First-principles data

We ran r2SCAN-D4//ωB97X-D3(BJ) on the gas-phase dissociative ionization e⁻ + Rh(MeCp)(C4H6) → Rh(C4H6)⁺ + MeCp + 2 e⁻ (ligand: butadiene) (remark: not checked against measurements) and found that its thermochemical reaction threshold ΔE(0 K) is 10.52 eV. When Zn on Sn's site in rutile SnO2 (P42/mnm) (in its lowest form at each charge) is calculated with HSE (remark: the supercell may bias an open shell's anisotropy; not checked against measurements), the strain derivative of the defect formation energy, dE_f/dε, for biaxial tension in the (001) plane, q = -1, EF at the VBM is -70 meV/% and the rate of change of formation energy with axial tensile strain, stress applied along [100] only, charge -1, electron chemical potential at the valence band maximum is -15 meV/%. We ran r2SCAN ΔSCF on r2SCAN+rVV10 geometries on a surface Si atom (bonded to 4 O; 4.1 Å below the surface's top heavy atom; one of 6 alike) of amorphous SiO2 with 2.1 OSiMe3 and 2.1 OH per nm² (remark: its lab check passed, but had no case like this; one small patch, and a learned potential made the glass; the surface is metastable, as it has a lower form) and found that its Si 2p3/2 BE (vs. E_vac, one-point calibration to experiment) is 108.18 eV, its Si 2p3/2 core-level shift with respect to the substrate line is -0.21 eV, its initial-state part of BE(Si 2p3/2) − BE(substrate Si 2p3/2) is -0.16 eV and its ΔBE_final(Si 2p3/2) vs. substrate peak is -0.05 eV. When the reaction Si-H* + Zr(NMe2)4 → Si-Zr(NMe2)3* + HNMe2 (ligand exchange on a hydrogen-ended surface) on Si(100)-(2×1), with one H on each dimer atom (1.18 nm² cell) is calculated with transition-state theory on rev-vdW-DF2//r2SCAN+rVV10 (remark: not checked against measurements), the log10 of the rate constant in s⁻¹ from the adsorbed state at 100 °C is 6.2, the log10 of the rate constant in s⁻¹ from the adsorbed state at 200 °C is 7.5, the log10 of the rate constant in s⁻¹ from the adsorbed state at 300 °C is 8.3 and the log10 of the rate constant in s⁻¹ from the adsorbed state at 400 °C is 8.8. When the gas-phase dissociation Ru(EtCp)Me → RuMe + EtCp is calculated with B2GP-PLYP-D3(BJ)//ωB97X-D3(BJ) (remark: not checked against measurements), the energy required to break the bond at T = 0 K is 4.24 eV. When the surface reaction MoCl5(ads) + H(ads) → MoCl4(ads) + HCl(ads) on Mo(110) is calculated with rev-vdW-DF2 (remark: this method puts whole depositions too far uphill), the ΔE of reaction with adsorbates at infinite separation is 1.13 eV. When an isolated pair of neutral Ga and Ba atoms (lowest electronic state found, relative to the separate atoms) is calculated with scalar-relativistic PBE0 (remark: not checked against measurements), the energy relative to the separated atoms at R = 0.7 Å is 809.8 eV, the energy relative to the separated atoms at R = 0.8 Å is 488.0 eV, the energy relative to the separated atoms at R = 0.9 Å is 299.0 eV, the energy relative to the separated atoms at R = 1 Å is 190.2 eV, the energy relative to the separated atoms at R = 1.1 Å is 125.7 eV and the energy relative to the separated atoms at R = 1.2 Å is 85.23 eV. We ran r²SCAN on a Zn atom (bonded to 4 O; 3.69 Å from the defect) at an O vacancy (charge +2; the missing O was bonded to 1 In, 2 Ga and 1 Zn; nearest metals Ga at 1.9 Å, Ga at 2.0 Å, Zn at 2.1 Å, In at 2.5 Å and Zn at 3.7 Å) in a-InGaZnO4 at a low density of 5.24 g/cm³ (remark: such values missed their lab check; a learned potential made the glass; includes a lasting rearrangement of the glass) and found that its C_Q (e²qQ/h) of ⁶⁷Zn is 27.7 MHz and its EFG tensor asymmetry is 0.42. When the gas-phase dissociation AsH2(tBu) → AsH(tBu) + H is calculated with B2GP-PLYP-D3(BJ)//ωB97X-D3(BJ) (remark: not checked against measurements), the energy required to break the bond at T = 0 K is 3.02 eV. When Cl interstitial in amorphous Ga2O3 (where the charge -1 state is a chloride ion with Cl bound to one Ga at 2.30 Å and another at 2.56 Å, Fermi energy at the conduction band edge, relative to half a Cl2 molecule) is calculated with DD-PBE0 (remark: a learned potential made the glass; not checked against measurements; one site in one model), the formation energy at charge -1 is -1.50 eV. When the gas-phase ion-pair formation e⁻ + GaMe2(vinyl) → GaMe2⁺ + C2H3⁻ + e⁻ is calculated with PBE0-D3(BJ)//ωB97X-D3(BJ) (remark: not checked against measurements), the thermochemical reaction threshold ΔE(0 K) is 8.88 eV. We ran r2SCAN-D4//PBE0-D3(BJ) on the gas-phase reaction InCl2(NEt2) → InCl2(NHEt) + C2H4 (remark: not checked against measurements) and found that its ΔH(298 K) of reaction is 81.5 kJ/mol. When Al(Me-amd) adsorbed on Al-terminated θ-CuAl2(001) (Me-amd: N,N'-dimethylacetamidinate) is calculated with rev-vdW-DF2, the shortest Al(adsorbate)–Al(surface) bond length is 2.56 Å, the shortest Al-Cu distance (adsorbate Al, surface Cu) is 2.67 Å, the shortest N-Al distance (adsorbate N, surface Al) is 1.95 Å, the shortest C-Al distance (adsorbate C, surface Al) is 2.05 Å, the internal Al-N bond length of the adsorbate is 2.04 Å and the maximum C–N bond distance in the adsorbate is 1.52 Å. When a metal with a share of the trapped electrons at an O vacancy (charge 0) in amorphous Ga-Zn oxide (Ga:Zn = 1:5) is calculated with LAK on r2SCAN geometries (remark: such values missed their lab check; a learned potential made the glass), the average absolute value of e²qQ/h (C_Q) for ⁶⁷Zn at 10 such sites occupied by zinc is 25.1 MHz, the minimum absolute nuclear quadrupole coupling constant C_Q of zinc-67 among 10 sites where that atom is zinc is 11.6 MHz, the maximum absolute nuclear quadrupole coupling constant C_Q of zinc-67 among 10 sites where that atom is zinc is 40.6 MHz, the site-to-site variation in the absolute ⁶⁷Zn quadrupole coupling constant C_Q (1σ, 10 zinc sites) is 10.6 MHz, the size of the quadrupole coupling C_Q of ⁶⁷Zn (mean over the 3 sites where it's bonded to 2 O) is 39.0 MHz and the size of the quadrupole coupling C_Q of ⁶⁷Zn (mean over the 7 sites where it's bonded to 3 O) is 19.2 MHz. We ran scalar-relativistic PBE0 on a pair of neutral C and Re atoms in vacuum (ΔE = E_pair − ΣE_atom, lowest electronic state identified) (remark: not checked against measurements; lacks spin-orbit coupling, which matters here) and found that its energy relative to the separated atoms at R = 0.8 Å is 124.0 eV, its energy relative to the separated atoms at R = 0.9 Å is 70.28 eV, its energy relative to the separated atoms at R = 1 Å is 38.43 eV, its energy relative to the separated atoms at R = 1.1 Å is 19.42 eV, its energy relative to the separated atoms at R = 1.2 Å is 8.050 eV and its energy relative to the separated atoms at R = 1.3 Å is 1.271 eV. We ran ωB97M-V//ωB97X-D3(BJ) on gaseous BBr3(CO) (name: tribromo(carbonyl)boron) and found that its C 2p weight in the excess-electron MO of the relaxed anion is 47 %, its O 2p weight in the excess-electron MO of the relaxed anion is 28 %, its Br 4p weight in the excess-electron MO of the relaxed anion is 9 %, its C 2s weight in the excess-electron MO of the relaxed anion is 5 %, its fraction of the relaxed anion's excess-electron orbital outside the occupied free-atom shells is 7 % and its rms radius of the anion orbital holding the extra electron after geometry relaxation is 1.6 Å. When EtCp adsorbed on Rh(211) is calculated with rev-vdW-DF2, the shortest C-Rh distance (adsorbate C, surface Rh) is 2.17 Å and the largest C-C bond length inside the adsorbate is 1.52 Å. We ran ωB97X-D3(BJ) on gaseous Ir(O)H⁻ (doublet, anion of: hydridooxoiridium) and found that its harm. freq. (mode 1/3, ascending) is 590 cm⁻¹, its harm. freq. (mode 2/3, ascending) is 934 cm⁻¹ and its harm. freq. (mode 3/3, ascending) is 2117 cm⁻¹. When solid Mn(C5H4tBu)2 (P21/c phase, molecular solid, 2 formula units in each primitive cell) is calculated with r2SCAN+rVV10//rev-vdW-DF2 (remark: the same calculation in rev-vdW-DF2 missed its lab check on differences between like compounds), the static-lattice sublimation energy is 115.9 kJ/mol and the estimated sublimation enthalpy ΔH_sub at 298 K (static ΔE_sub − 2RT) is 111.0 kJ/mol. When an O vacancy holding one H (charge 0; as H on metal; the missing O was bonded to 2 In and 1 Ga; nearest metals In at 1.9 Å, In at 2.0 Å, Ga at 2.7 Å, In at 3.4 Å and In at 3.6 Å) in amorphous In-Ga mixed oxide with a molar In-to-Ga ratio of 2:1 is calculated with HSE06 on r2SCAN geometries (remark: not checked against measurements; a learned potential made the glass; it may ionize in a larger cell; this form is never the stable one in HSE06), the overall ESR hyperfine broadening from In, Ga and H nuclei (standard deviation σ) is 95.1 mT, the standard deviation of the complete electron paramagnetic resonance line shape from hyperfine coupling to all indium, gallium and hydrogen nuclei but the single largest contributor is 32.5 mT and the unpaired-spin participation ratio relative to the cell size (about 180 atoms) is 0.030. We ran PBEsol (partly with r2SCAN force constants) + T-matrix and Boltzmann transport on a barium atom occupying a gallium lattice site in wurtzite GaN (P63mc, No. 186) (direction-averaged, q = -1, n_def = 1e20 cm⁻³, carrier-phonon scattering not included) (remark: the same calculation in r2SCAN missed its lab check on dopants that give free carriers; the defect's scattering is probably a little low; from a small supercell, whose images affect the defect strongly) and found that its suppression of the phonon thermal conductivity at room temperature is 65 % and its extra thermal resistivity at room temperature is 8.4 m K/kW. We ran transition-state theory with Eckart tunneling on r2SCAN-D4//ωB97X-D3(BJ) on the gas-phase reaction Ru(C2H5)Cp(CO)2 + SiCl(OSiH3)3 → RuCpCl(CO)2 + Si(OSiH3)3(CH2CH3) (second reactant: a molecular model of a chloride; surface modeled: silica) (remark: not checked against measurements) and found that its log₁₀ of the second-order rate constant (cm³ molecule⁻¹ s⁻¹) in the infinite-pressure limit at 100 °C is -42.2, its log₁₀ of the second-order rate constant (cm³ molecule⁻¹ s⁻¹) in the infinite-pressure limit at 200 °C is -37.1, its log₁₀ of the second-order rate constant (cm³ molecule⁻¹ s⁻¹) in the infinite-pressure limit at 300 °C is -33.7 and its log₁₀ of the second-order rate constant (cm³ molecule⁻¹ s⁻¹) in the infinite-pressure limit at 400 °C is -31.2. When chd adsorbed on Si/Ti-terminated C54-TiSi2(131) (axes a < b < c) (chd: 1,3-cyclohexadiene) is calculated with rev-vdW-DF2, the zero-point energy change on adsorption (ΔZPE) is 0 eV, the sum of net atomic Bader charges over the adsorbate is -1.08 e, the work function change upon adsorption at one adsorbate per 1.11 nm² is -0.36 eV and the ω_max of the adsorbate (harmonic) is 3075 cm⁻¹. We ran ωB97M-V//ωB97X-D3(BJ) on gaseous SiMe(OH) (name: hydroxo(methyl)silicon) and found that its proportion of Si 3p character in the vertically ionised molecular orbital is 38 %, its proportion of Si 3s character in the vertically ionised molecular orbital is 28 %, its proportion of C 2p character in the vertically ionised molecular orbital is 14 %, its proportion of O 2p character in the vertically ionised molecular orbital is 9 %, its hole-orbital weight outside the occupied free-atom shells (vertical ionization) is 4 % and its rms radius of the hole orbital for vertical ionization is 1.7 Å. When an extra Na atom in amorphous SiBCN with 8% H (charge +1, mean over cells) is calculated with DD-PBE0 on r2SCAN geometries (remark: not checked against measurements; the glass is a bond-switching model; the guest binds to a flaw of the glass in some cells), the effective migration barrier over 10 Å, measured from the lowest site is 1.02 eV. When an ordered monolayer of the amine C8H19N (R-NH2 → RNH2*, R = octyl) on HfO2(-111) (monoclinic, clean surface) is calculated with BEEF-vdW on rev-vdW-DF2 geometries (remark: this kind of calculation missed its lab check), the grafting density that minimizes the energy per molecule (candidates 2.29 and 4.58) is 2.29 molecules/nm². When an F atom (bonded to Al of the surface) of reacted XeF2 (split into Xe (with no bond to the surface) and 2 × F (on Al)) on amorphous Al2O3 with a surface OH density of 7.2 nm⁻² (coverage = 0.90/nm2) is calculated with r2SCAN on r2SCAN+rVV10 geometries (remark: one small patch, and a learned potential made the glass; the surface is metastable, as it has a lower form; other products may be lower), the ground-state Bader charge of F is -0.86 e, the q_Bader(F) with the core hole (hole charge included) is 0.01 e and the gain in QTAIM electron population of the adsorbate due to the core hole (exaggerates the charge transfer) is 0.12. We ran LC-ωPBE-D3(BJ)/SMD//B3LYP-D4 on Si–N bond scission by NH4⁺/HF2⁻ in water for the Si(OH)3-NH2 cluster model of silicon nitride (3 additional explicit water molecules, 1 M preassociated etchant, associative pathway) (remark: this method missed its lab check; the change with temperature is unreliable; ωB97M-V's Si-N barriers are far below those from measured etch rates) and found that its log10 of the Eyring rate constant per bond (s⁻¹) at 80 °C and 1 M preassociated etchant is 8.2. We ran PBE0-D3(BJ)//ωB97X-D3(BJ) on the gas-phase dissociative electron attachment e⁻ + ZnMe(NiPr2) → Zn(NiPr2) + CH3⁻ (remark: not checked against measurements) and found that its thermochemical reaction threshold ΔE(0 K) is 3.26 eV. We ran optB88-vdW//rev-vdW-DF2 on the reaction Ru(tmm)* → Ru* + tmm* on Ru(0001) (tmm: trimethylenemethane) (remark: this method puts whole depositions too far uphill) and found that its ΔE of reaction with adsorbates at infinite separation is -0.46 eV. We ran r²SCAN on a molybdenum atom occupying a silicon lattice site in 3C-SiC (ground-state structure at each charge state q) (remark: not checked against measurements) and found that its donor level (1+/0) above Ev is 0.92 eV, its pressure coefficient of the (+1/0) charge transition level with respect to the valence band edge is 9 meV/GPa and its pressure coefficient of the energy separation from the (+1/0) level up to the CBM is -12 meV/GPa. When an O atom (bonded to 2 Ga and 2 Zn; to 2 Ga and 1 Zn without the defect; 3.15 Å from the defect) at an O vacancy (charge 0; the missing O was bonded to 2 Ga and 1 Zn; nearest metals Ga at 1.6 Å, Ga at 1.6 Å, Zn at 2.9 Å, Zn at 3.4 Å and Zn at 3.4 Å) in amorphous Ga-Zn mixed oxide with a molar Ga-to-Zn ratio of 1:2 is calculated with r²SCAN (remark: not checked against measurements; a learned potential made the glass; includes a lasting rearrangement of the glass; with the core hole its sign may differ), the initial-state chemical shift of the O 1s binding energy from its mean in the defect-free film is 0.26 eV and the O 1s binding energy shift without final-state effects, relative to the same atom in the absence of the defect is 0.16 eV.